* H interstitial near the Ge(001) interface with HfO2, 0.4 Å into the Ge from interface 2, the lower (001) face of Ge against HfO2, bonded to 1 O at charge +1, bonded to 1 O at charge -1: DFT-HSE06 (remark: one site in one model; its rebonding leaves an atom further out short of a bond; this method missed its lab check) isotropic hyperfine coupling constant A_iso of the 73Ge nucleus with the most spin density, charge state 0 -126.0 MHz
* missing Ge atom close to the Al2O3/Ge(001) heterointerface, 3.3 Å inside the Ge from Ge/Al2O3 interface 1 (top (001) face of Ge), site with 4 bonds to Ge: DFT-HSE06 (remark: one site in one model; the defect moves or rebonds away from this site; its rebonding leaves an atom further out short of a bond; a charge may be bound only by the small cell; this method missed its lab check) isotropic hyperfine coupling constant A_iso of the 73Ge nucleus with the most spin density, charge state -1 -272.8 MHz